DFT results

HSE06 predicts that the Al-N pair (Al_{Si}–N_{O}) in Si2N2O (space group No. 36) (lowest-energy configuration for each charge state) (remark: the pair may not be bound; the supercell may bias an open shell's anisotropy; not checked against measurements) has a lowest principal value of the force dipole tensor at defect charge q = -1, Fermi level at the top of the valence band (positive when it dilates the crystal) of 7.7 eV, a middle eigenvalue of the elastic dipole tensor, charge state -1, EF at the valence band maximum (positive for lattice expansion) of 9.9 eV and a largest principal elastic dipole component, q = -1, Fermi level referenced to and set at the VBM (positive sign for lattice dilation) of 13.3 eV.
PBEsol on rescaled r2SCAN geometries gives a suspended (100)-oriented film, 0.69 nm in thickness, of NbAs (space group No. 109) (4 atomic planes, ordered array of 2.4 F adatoms per nm² on the upper surface) (remark: this method missed its lab check on elements' work functions) an average work function of the top and bottom surfaces of 4.52 eV.
r2SCAN+rVV10 gives the band of the bend of OH bonded to two Al (mixed with the bend of OH bonded to two Al and Ru; the lower in wavenumber of 2 such; one mode per cell) at the reacting site after the step O-H* + RuCp2 → O-Ru(C5H5)* + CpH on hydroxylated α-Al2O3(0001), with 15.3 bridging OH per nm² (1.4 nm² cell) (remark: not checked against measurements; the product may have lower forms; less sure, as it couples to atoms that were held) an IIR per cell (E ⊥ surface) of 2.1 km/mol.
HSE06 ΔSCF on r2SCAN+rVV10 geometries gives a Si atom (bonded to 3 C and Cl) of intact adsorbed SiMe3Cl on clean (111) surface of Cu2O (surface concentration Γ = 0.81 nm⁻²) (remark: not checked against measurements; another termination may be more stable; the surface is metastable, as it has a lower form; includes a rearrangement of the slab; at best metastable, as a reacted form is lower; less sure, as electrons probably drifted into a level that the hole pulls down) a core-level shift (CLS) of Si 2p3/2 relative to the Si atom with 3 C and one Cl as nearest neighbors in the free Me3SiCl molecule of 0.12 eV.
rev-vdW-DF2 on r2SCAN+rVV10 geometries predicts that the reaction Al-O + HCl → Al-Cl + H-O of one molecule with one Al-O bond in vitreous LaAlO3 (at one 1.74 Å bond picked for a low transition state and for a low product, with the attacked Al bonded to 4 O, and the leaving O to 2 Al and 1 La at angles of 121° and 143° to the bond) (remark: the same calculation in r2SCAN+rVV10 missed its lab check on reaction energies; a learned potential made the glass; other bonds change too; the search is unsure in glasses with a metal; the molecule splits at another bond first; the attacked bond doesn't fully break) has a ΔrE relative to the infinitely separated molecule and glass, negative if exoergic of -1.36 eV.
HISS predicts that an O vacancy near the Al2O3/In-terminated InP(001) interface (3.5 Å into the amorphous Al2O3 from interface 1, the upper cation-terminated (001) face of InP against Al2O3, at a site bonded to 3 Al, Fermi level at the VBM of InP, against O2 molecules) (remark: one site in one model; includes a wider rearrangement of the stack; a lower structure may be missing; not checked against measurements) has a defect formation energy in charge state +2 of 3.37 eV.
ωB97M-V//ωB97X-D3(BJ) predicts that the metathesis reaction SiH3I + BH3 → SiH4 + BH2I in the gas phase has a transmission coefficient κ (Eckart tunneling, highest TS, 100 °C) of 1.1, a transmission coefficient κ (Eckart tunneling, highest TS, 200 °C) of 1, a transmission coefficient κ (Eckart tunneling, highest TS, 300 °C) of 1 and a transmission coefficient κ (Eckart tunneling, highest TS, 400 °C) of 1.
ωB97M-V/C-PCM//B3LYP-D4 with no outer waters and a literature proton hydration energy gives the aqueous protolytic equilibrium [Hf(C6H6O7)(H2O)5]²⁺ ⇄ [Hf(C6H5O7)(H2O)5]⁺ + H⁺ (ligand, in any protonation state: citrate) (remark: the same calculation in ωB97M-V/SMD missed its lab check) an ionisation constant pKa at 25 °C of -6.6.
HSE06 on r2SCAN geometries gives an extra Ru atom in amorphous Sc2O3 (mean over cells' lowest sites) (remark: not checked against measurements; a learned potential made the glass) an ε(4+/3+) − Ev of 1.80 eV, an ε(3+/2+) − Ev of 2.60 eV, an ε(2+/+) − Ev of 3.12 eV, an ε(+/0) − Ev of 3.64 eV and an ε(0/-) − Ev of 4.35 eV.
LDA predicts that wurtzite ZnO with Li on 8.33% of the cation sites and Sc on 8.33% of the cation sites (stress-free, one quasi-random Zn40Li4Sc4O48 cell, lowest unconstrained path found for polarization reversal in 48 formula units) (remark: not checked against measurements) has a switching barrier Eb of 55.9 meV per formula unit.
rev-vdW-DF2 gives CCHCHCHCHC/Ir(100) (remark: this method missed its lab check) a formation energy relative to CH4(g) and H2(g) of 5.20 eV.
RPBE//rev-vdW-DF2 predicts that the elementary step SiH2Cl2(ads) → SiH2Cl(ads) + Cl(ads) on CsCl-structured RuSi(110) terminated by both Ru and Si, at Ru precoverage of 16.5 nm⁻² (in-plane cell area 0.97 nm²) (remark: the program warned about an electronic state; an adsorbed state may be short-lived; it may split as it lands; the surface itself rearranges; a lower path, on which other bonds change too, may exist; the path may rise further; only an estimate, as no saddle converged; the reactant is unbound in this method, so this means little; the top lies below the separated reactants or products) has a reaction barrier measured from the adsorbed reactant of -0.12 eV.
r2SCAN+rVV10 with PBEsol's Born charges and ε∞ gives (Nd, F) co-doped anatase TiO2 (1 Nd_Ti + 1 F_O in 16 f.u.) (most stable configuration found, cell and ions fully relaxed, P1 symmetry, ideal anatase axes (a ≤ b), single-domain response at fixed strain, T = 0 K) (remark: this method missed its lab check; the cell is polar, so this may be a frozen ferroelectric's response) a smallest principal static dielectric constant εs,min of 29.2, a middle principal value of the diagonalised static permittivity tensor of 49.1 and a maximum static dielectric eigenvalue ε_max of 62.5.
r2SCAN on HSE06 geometries predicts that C on O's site next to Mg on Zr's site in monoclinic ZrO2 (space group P21/c) (charge 0, spin 1, on the O site with 3 Zr at a mean 2.09 Å, about C1 symmetry, nucleus: O with 3 Zr at 2.03 to 2.13 Å, 2.76 Å from the atom with the most spin) (remark: the sign means little, as η is near 1) has a ¹⁷O CQ of -0.56 MHz.
optB86b-vdW on r2SCAN geometries gives Re migration by the vacancy mechanism in OsAl (space group Pm-3m) (starting from Re on Os's site and a vacancy of Os, whose lowest pair has Re moved to Al's site) (remark: not checked against measurements; an upper bound; activation energies built on it missed their lab check) an Em (3D) of 2.66 eV and a highest transition-state energy among the impurity hops, referenced to the ground-state impurity–vacancy complex of 2.06 eV.
r2SCAN gives a Zn atom (bonded to 5 O; 2.20 Å from the defect) at an O vacancy (charge 0; the missing O was bonded to 2 In, 1 Ga and 1 Zn; nearest metals Ga at 2.2 Å, Zn at 2.2 Å, In at 2.3 Å, In at 2.6 Å and In at 3.0 Å) in amorphous In-Ga-Zn-O (In:Ga:Zn = 2:1:1) (remark: not checked against measurements; a learned potential made the glass; includes a lasting rearrangement of the glass; with the core hole its sign may differ) an initial-state Zn 1s core-level binding energy shift relative to the Zn average in the defect-free film of 0.27 eV and a Zn 1s binding energy shift in the initial-state approximation, relative to the same atom without the defect of 0.55 eV.